DFT results

Formula  Space group  System  Theory  Remark  Result
SiF3N(CH3)2* → SiF2N(CH3)2* + F* on the Si-terminated NbSi2(10-12) surface  -  -  rev-vdW-DF2  the saddle has no imaginary mode on a rigid slab; the surface itself rearranges; DFT didn't follow the whole path  Si-F bond length in the transition state (breaking bond) 2.79 angstrom; transition-state net Bader charge of the adsorbate -1.07 e; ZPVE correction to the forward barrier height -0.03 eV
wurtzite AlN with In on 16.7% of the cation sites and Gd on 16.7% of the cation sites  -  stress-free, one quasi-random Al32In8Gd8N48 cell  r2SCAN  the same calculation in r2SCAN+rVV10 missed its lab check  ε∞,⊥ 5.21; out-of-plane optical dielectric constant (parallel to c) 5.35
amorphous sp²-bonded BN  -  -  r2SCAN+rVV10  the glass is a bond-switching model  calculated band gap measured between the tail-state edges 2.50 eV
SiH3N(CH3)2* → SiH2N(CH3)2* + H* on the Si-terminated CoSi2(111) surface  -  -  harmonic transition-state theory on rev-vdW-DF2  this method missed its lab check on barriers; the saddle is mainly another motion than the bond's breaking  log10 of the forward rate constant in s⁻¹ at 200 °C 8.5; log10 of the forward rate constant in s⁻¹ at 300 °C 9.2; log10 of the forward rate constant in s⁻¹ at 400 °C 9.7; log10 of the reverse rate coefficient in s⁻¹ per surface site at 300 °C, for unit coverages of the reacting species -0.4; log₁₀ of the surface reaction probability per collision from the gas phase at 300 °C -0.9
the reaction Ti(cyclo[CCHCHCHCH])Cl3* → TiCl3* + cyclo[CCHCHCHCH]* on N/Ti-terminated TiN(100)  -  -  rev-vdW-DF2  this method puts whole depositions too far uphill  energy change of the surface reaction, each species adsorbed on its own 1.65 eV
SiO2(101) (α-cristobalite, 4.9 single silanols/nm²)  -  band of the symmetric C-H stretch of CH3 bonded to C (mixed with the symmetric C-H stretch of CH2 bonded to two C; one mode per cell) at the reacting site after the step O-H* + Si(nPr)Cl3 → O-Si(nPr)Cl2* + HCl, 1.6 nm² cell  rev-vdW-DF2  such values missed their lab check in r2SCAN+rVV10; the product may have lower forms  vibrational frequency in the harmonic approximation 2936 cm⁻¹
hydroxylated anatase TiO2(001), with 4.7 terminal OH per nm²  -  N atom (in C4H13N2OTi; bonded to 2 C and Ti; one of 2 alike) of the adsorbed product of the step O-Ti(NMe2)3* + H2O → O-Ti(NMe2)2(OH)* + HNMe2 (earlier: Ti(NMe2)4 binds at O-H and loses NMe2 as HNMe2), coverage 0.78 per nm²  PBEsol ΔSCF on r2SCAN+rVV10 geometries  its lab check passed, but had no case like this; the real surface's full reconstruction is left out; the product may have lower forms  N 1s binding energy (referenced to the vacuum level of the adsorbate-free surface, calibrated to one measured line) 403.06 eV
HfO2:Zr in the polar orthorhombic phase at 75% cation substitution, the dopants filling adjacent (010) cation planes in turn  -  stress-free, Zr24Hf8O64 cell, uniform polarization reversal with oxygen crossing the cation planes, through Pbcm  PBEsol  the same calculation in r2SCAN+rVV10 missed its lab check; real films switch at far lower fields  Ec (intrinsic, max. path slope, forward) 15.3 MV/cm; intrinsic coercive field for backward switching, from the steepest slope of the energy path 15.3 MV/cm
a-In–Ga–Zn–O with cation ratio In:Ga:Zn = 4:1:1  -  In atom (with a share of the trapped electrons; neighbours O at 2.12, 2.25, 2.27 and 2.64 Å; nearest metal In at 3.19 Å; 2.48 Å from the defect) at interstitial H (charge -1; as a hydroxyl; nearest metals In at 2.5 Å, Zn at 2.6 Å, In at 2.7 Å, In at 2.7 Å and In at 3.0 Å)  r2SCAN  such values missed their lab check, which had only other elements; a learned potential made the glass; it may ionize in a larger cell; metals trap two of the electrons, and in HSE06 such forms are almost never as stable as charge +1  indium-115 quadrupolar coupling C_Q -325 MHz; electric-field-gradient (EFG) asymmetry η 0.29
the reaction CH3CH2CH2CH2* → CH3CH2CH2CH* + H* on Ir(211)  -  -  optB88-vdW//rev-vdW-DF2  the same calculation in rev-vdW-DF2 missed its lab check  activation energy from the adsorbed reactant 0.09 eV
rutile cell of 8 TiO2 formula units with 1 Ti replaced with Sr and 1 O atom removed  -  lowest arrangement found, stress-free, space group Cm, the ideal rutile cell's axes a ≤ b, single domain at 0 K and fixed strain  PBEsol  the same calculation in r2SCAN+rVV10 missed its lab check; a very soft mode makes the permittivity uncertain along one axis; undoped rutile TiO2 comes out much too soft  mean static relative permittivity 29.7; total (electronic + ionic) dielectric constant along a 30.2; static dielectric tensor component εbb 30.2; static dielectric constant along c 28.5
zinc-blende InP  -  Te dopant on a P site (Te(P)), charge +1  r2SCAN  -  diagonal element of the isotropic on-site force-constant matrix of Te 7.5 eV/Å²
O interstitial in an amorphous In-Ga mixed oxide (In:Ga = 3:1 by moles of metal)  -  at a site where it rests at charge 0 as a peroxide ion, with O bonded to In at 2.09 Å, In at 2.23 Å, and O bonded to In at 2.20 Å, In at 2.22 Å, Fermi level at the conduction band minimum, against ½O2  HSE06  a learned potential made the glass; not checked against measurements, and a related check on crystals missed; one site in one model  E^f (q = 0) 0.98 eV; E^f (q = -2) 0.00 eV
Pd at the coincidence interface of Cu(111) with cubic (3C) SiC(111) terminated by Si  -  one solute atom per 0.72 nm², matched at 13:9 surface cells, rotated by 13.9°, SiC strained by -1.4% and -1.4%  RPBE  the same calculation in r2SCAN missed its lab check; an idealized interface, with no sites tried inside the SiC; the conductor would break within itself first  Rice-Wang change in cleavage work per impurity atom (negative when embrittling), impurity left on the Cu side of the cleaved interface 0.13 eV
a shorted capacitor of wurtzite Ga0.67Sc0.33N (0001) between Ta-ended TaN(111) electrodes  -  8 cation planes thick, ordered alloy with zigzag chains of the rarer cation, rock-salt TaN strained to fit the film, single domain  LDA on r2SCAN+rVV10 geometries  not checked against measurements; the electrode is strained by up to 6.5%; an interface reacted  through-thickness electric field in the film (positive along P, negative against it) -3.8 MV/cm
a-In–Ga–Zn–O with cation ratio In:Ga:Zn = 1:2:1  -  O atom (bonded to 2 In and 2 Ga at 2.00 to 2.25 Å), defect-free, quenched sample 2  HSE06 on r2SCAN geometries  such values missed their lab check; a learned potential made the glass  ¹⁷O NMR quadrupolar coupling parameter C_Q 3.43 MHz
the reaction cyclo[CCCCHCHCH]* → CCHCHCHCC* on Al-terminated Al3Ti(110)  -  -  optB88-vdW//rev-vdW-DF2  the same calculation in rev-vdW-DF2 missed its lab check; the saddle has no imaginary mode on a rigid slab  activation energy from the adsorbed reactant 1.09 eV
the gas-phase dissociative ionization e⁻ + Co(SiH3)(CO)2 → Co(CO)2⁺ + SiH3 + 2 e⁻  -  -  ωB97M-V//ωB97X-D3(BJ)  not checked against measurements; a ground state's spin is unsure  thermodynamic energy threshold E_thr at 0 K 8.64 eV
first intermediate in the aqueous cleavage of the Si-O bond of Si(OH)2-O in the ring Si(OH)2O(Si(OH)2O) (a cluster model of strained SiO2) by water (helped by H3PO4)  -  3 further explicit waters, etchant at 1 mol/L, associative path; at this point: adduct  ωB97M-V/SMD//B3LYP-D4  -  WBI of the Si–O bond to the leaving group 0.62; net atomic charge of the silicon centre from intrinsic atomic orbitals 1.88 e; IAO partial charge of the leaving oxygen atom -1.02 e
bromellite (BeO)  -  vacancy–H complex (Va(Be)–H(i)), charge -1, atom: O with 3 Be at 1.56 to 1.57 Å, 1.8 Å from the defect  r2SCAN ΔSCF  such values missed their lab check  ΔEB(O 1s) relative to the perfect crystal -1.99 eV; initial-state O 1s binding-energy shift with respect to the pristine crystal -2.00 eV; screening contribution to the O 1s binding-energy shift with respect to the pristine crystal 0.01 eV
2H-AlN  -  Ti dopant on an Al site (Ti(Al)), neutral, 1 unpaired electron, 1e20 defects/cm³, averaged over directions  PBEsol (partly with r2SCAN force constants) + T-matrix and Boltzmann transport  the same calculation in r2SCAN missed its lab check; leaves out scattering by the defect's spin or reorientation; the force constants are rough; sensitive to a small gap between the defect's levels  lattice thermal conductivity κL at 300 K for a boundary mean free path of 20 nm 29.2 W/mK; lattice thermal conductivity κL at 300 K for a boundary mean free path of 100 nm 61.1 W/mK; lattice thermal conductivity κL at 300 K for a boundary mean free path of 1000 nm 96.8 W/mK
V_O defect in amorphous In2O3  -  180-atom sample no. 5  HSE06  a learned potential made the glass; not checked against measurements; the RPA puts such levels lower in energy  E_CBM − ε(+2/0), each charge state in its own ground-state site -0.75 eV
RuAl  Pm-3m  C migration by the interstitial mechanism, under 1 bar each of CH4 and H2, as if the solution stayed dilute and no compound formed  r2SCAN+rVV10 + harmonic transition-state theory on rescaled r2SCAN geometries and vibrations  not checked against measurements  log₁₀[Φ/(atoms m⁻¹ s⁻¹)] at 100 °C -22.9; log₁₀[Φ/(atoms m⁻¹ s⁻¹)] at 400 °C -0.2; log₁₀[Φ/(atoms m⁻¹ s⁻¹)] at 800 °C 10.6
amorphous Si3N4 with 4.3 NH2 and 4.3 NH per nm²  -  reaction NH2* + FC6H4NH2 → C6H5FN* + NH3, 1.16 nm² cell, gas at 10 Pa  transition-state theory on ωB97M-V//r2SCAN+rVV10  r2SCAN+rVV10 missed its lab check on sticking probabilities; its edge-sharing tetrahedra may be unusually reactive; one patch of a glass that a learned potential made; the adsorbed and transition states count from slightly different forms of the surface; the slab has a lower form; with estimated vibrations  Arrhenius Ea of the reaction from the adsorbed state at 250 °C 1.87 eV; log10 of the forward rate constant from the adsorbed state (s⁻¹) at 250 °C -6.1
Mo(110), with half a layer of O in threefold hollows (2×1)  -  C atom (bonded to O and Ru, and to 3 Mo of the surface) of intact adsorbed RuCpEt(CO)2, coverage 0.89 per nm²  r2SCAN on r2SCAN+rVV10 geometries  -  initial-state Bader charge of C (no core hole) 0.21 e; QTAIM charge of C in the presence of the core hole, including the hole's charge -0.42 e; increase in the adsorbate's Bader electron population with the core hole (an overestimate of the charge transfer) 1.01
CoTaSi  No. 62  r2SCAN structure, axes b < a < c  PBEsol  -  ballistic conductance per unit area across the (111) plane 0.146 ×10¹⁵ S/m²
beta-Ga2O3  No. 12  Cd dopant on a Ga site (Cd(Ga)), on the 4i site with 6 O neighbours at a mean 2.00 Å  DD-RSH-CAM  may be too shallow; this method missed its lab check on levels  300 K emission peak width (FWHM) for capture of a CBM electron by the 0 charge state 0.72 eV
bare Ru(0001)  -  reaction C2H5O* + H2O → EtOH + OH* at a full inhibitor layer of ethanol (bound by EtOH → C2H5O* + ½ H2; 5.7 per nm²), 1.57 nm² cell  RPBE//r2SCAN+rVV10  r2SCAN+rVV10 missed its lab check on layers' densities and losses; a barrierless path may exist  transition-state energy referenced to the reactants at infinite separation 0.42 eV
gaseous YCl3(SMe2)  -  name: trichloro(dimethyl sulfide)yttrium  ωB97M-V without VV10//ωB97X-D3(BJ)  not checked against measurements  electronic contribution to the mean static polarizability 18.6 Å³
rock-salt MgO with 4 Ca for Mg in 16 formula units  -  one quasi-random cell, stress-free, space group P1, pseudocubic axes a ≤ b ≤ c, single domain at 0 K and fixed strain  PBEsol  not checked against measurements; r2SCAN+rVV10 misses the rise in permittivity seen in real (Be,Mg)O films  large-signal permittivity along c over ±1 MV/cm 16.3; induced polarization ΔPc (E ∥ c, 1 MV/cm) 1.35 μC cm⁻²; ESD at 1 MV/cm along c 0.67 J/cm³
gas-phase ion-pair formation e⁻ + InH2(NHMe) → InH(NHMe)⁺ + H⁻ + e⁻  -  -  CCSD(T)//ωB97X-D3(BJ)  not checked against measurements  thermodynamic energy threshold E_thr at 0 K 8.90 eV
Mo in place of one Pd atom 4.5 Å below the Pd(111) surface  -  -  rev-vdW-DF2  -  signed vertical distance of Mo above the clean slab's top atoms -4.48 angstrom; off-center displacement of Mo 0.03 angstrom; shortest Mo–Pd distance 2.69 angstrom; AIM atomic charge q_Mo 1.08 e; max. host atom displacement 0.05 angstrom